Simulation summary

Calculations on Bi4Te4SO [P2/m, monoclinic] with rev-vdW-DF2 yield a S–neighbour distance averaged over the 6 closest atoms of 2.950 angstrom and an O–neighbour distance averaged over the 6 closest atoms of 2.770 angstrom.
With TM, we obtain for Au substituting for Sn in fluorite-type PtSn2 [Fm-3m] (1 in 16) (remark: doubtful: it includes the strain energy of another functional's geometry) a ΔE_sub of 0.6 eV.
With HSEsol, we obtain for cubic Y2O3 [Ia-3] a calculated width of the largest electronic gap close to EF of 5.645 eV and a calculated energy of the lowest unoccupied state relative to the highest occupied state of 5.645 eV. When it is measured, the band gap is 5.6 eV (cubic).
Calculations on TaNb4CN4 [I4mm, tetragonal] with r2SCAN+SOC (remark: doubtful: the average over energy may be far from the value at the Fermi level itself, and can even change the other way) yield a density of states within about 0.4 eV of the Fermi energy of 0.372 states/eV per atom.
With DFT (PBEsol), we obtain for a neutral Zr-site vacancy in Hf3ZrTiN5 [R3m, rhombohedral] (40-atom supercell) a density of states within about 0.4 eV of the Fermi energy of 0.292 states/eV per atom.
With DFT (r2SCAN), we obtain for a Ti-on-Hf substitution in Hf3N [R-3c, rhombohedral] (1 of 24 replaced) a density of states within about 0.4 eV of the Fermi energy of 0.604 states/eV per atom.
With HSEsol, we obtain for ScCu4P2(11-20) [R-3m, rhombohedral] (9.8 Å slab) (remark: doubtful: it includes the strain energy of another functional's geometry) a surface energy of 1.4 J/m2.
Calculations on the (10-10) surface of beta-SrCN2 [R-3m] (6.8 Å film) with r2SCAN+SOC yield an E_vac − E_VBM of 5.1 eV.
With rVV10, we obtain for a Sn-on-Al substitution in Co2AlSi2 [P-3m1, trigonal] (1 of 9 replaced) a density of states within about 0.4 eV of the Fermi energy of 0.328 states/eV per atom.
Calculations on Si7C5 [Pm, monoclinic] with DFT (r2SCAN) yield a density of states within about 0.4 eV of the Fermi energy of 0.148 states/eV per atom.
With DFT (LDA), we obtain for Ni2AgSi [P4/mmm, tetragonal] a density of states within about 0.2 eV of the Fermi energy of 0.393 states/eV per atom and a mean Fermi velocity ⟨vF⟩ of 5.473 10⁵ m/s.
Calculations on ZnInNO [Pca21, orthorhombic] with hybrid DFT (HSE06) yield an E_f of -0.7 eV per atom.
Calculations on InBiO2(10-10) [R-3m, rhombohedral] (8.7 Å slab) with HISS yield a vacuum work function of 3.7 eV.
With HISS, we obtain for Co substituting for Pt in Mg2LaPt2 [I4/mmm] (1 in 10) a density of states within about 0.4 eV of the Fermi energy of 0.383 states/eV per atom.
With DFT (PBEsol), we obtain for Li2EuGeS4(100) [I-42m, tetragonal] (16.2 Å slab) an avg. NN distance rNN of 2.360 angstrom, a distance between the top and bottom atomic planes of the slab of 15.75 angstrom and a minimum interatomic distance of 2.197 angstrom.
Calculations on GdRuO4(001) [P21/c, monoclinic] (3.6 Å slab) with PBEsol+SOC (remark: not the ground state) yield a surface energy of 1.0 J/m2.
Calculations on neutral Sc on the As site (site 2 of 2) in Sc6As3SeS2 [C2/m, monoclinic] (36-atom supercell) with r2SCAN+SOC yield a density of states within about 0.4 eV of the Fermi energy of 0.500 states/eV per atom.
With DFT (PBEsol), we obtain for Ti2SnN(11-20) [P63/mmc, hexagonal] (4.7 Å slab) a calculated energy band gap of 0.0 eV.
With hybrid DFT (HSE06), we obtain for AgPSe(100) [Pnma, orthorhombic] (12.3 Å slab) (remark: doubtful: it includes the strain energy of another functional's geometry) a surface energy of 0.1 J/m2.
With DFT (PBEsol), we obtain for dilithium metasilicate (Li2SiO3) [Cmc21, orthorhombic] a calculated direct band gap of 5.510 eV.
With MACE-MPA-0 (machine-learned potential), we obtain for a neutral In-site vacancy in Ta4InC2As [P-6m2, hexagonal] (pure-element reservoirs, 32-atom supercell) a formation enthalpy of 1.8 eV.
Calculations on Mg4Pd5Cu [P4/mmm, tetragonal] with r2SCAN+D3(BJ)-ATM yield a density of states within about 0.4 eV of the Fermi energy of 0.284 states/eV per atom.
With DFT (LDA), we obtain for a (10-10)-oriented surface of nickel polonide (NiPo) [P63/mmc, hexagonal] (10.8 Å slab) a vacuum work function of 4.4 eV.
Calculations on Ba2SrGa(110) [P4/mmm, tetragonal] (14.5 Å slab) with DFT (PBEsol) yield a density of states within about 0.2 eV of the Fermi energy of 0.988 states/eV per atom.